compound, symmetry, case, method, remark, result
Ir4Pd intermetallic, No. 12, -, PET-OMat-S (machine-learned potential), -, frequency of the lowest Γ-point optical mode (negative values denote imaginary frequencies) 110.9 cm⁻¹
YVO4, I41/amd, -, WC, -, ΔH_f -3.19 eV/atom
C40 tantalum disilicide, No. 181, "(0001) surface plane, slab thickness = 4.4 Å", GGA-PBE, -, avg. NN distance r_NN 2.583 Å; vertical distance between the film's topmost and bottommost nuclei 2.413 Å; minimum nearest-neighbour distance 2.583 Å
AsGa3P2, No. 44, "(010) surface plane, slab thickness = 11.7 Å", GGA-PBEsol, -, avg. NN distance r_NN 2.356 Å; vertical distance between the film's topmost and bottommost nuclei 10.18 Å; minimum nearest-neighbour distance 2.329 Å
MgReN2, P63/mmc, "(11-20) surface, 4.3 Å film", GGA-PBEsol, -, average DOS within approximately ±0.2 eV of the Fermi level 0.588 states/eV per atom
TiTaNbO6, C2/m, -, GGA-PBE, -, average DOS within approximately ±0.4 eV of the Fermi level 0.302 states/eV per atom
Hg3SSe3Te2Zn3, No. 157, "neutral mercury-on-zinc antisite defect (Hg_Zn), 36-atom supercell", RPBE, -, calculated widest DOS gap near the Fermi level E_F 0.276 eV; calculated ε(lowest unoccupied) − ε(highest occupied) 0.276 eV
TiCrCo4 intermetallic, No. 216, "neutral titanium-on-cobalt antisite defect (Ti_Co), 24-atom supercell", GGA-PBE, doubtful, total magnetization of the cell 25.29 μB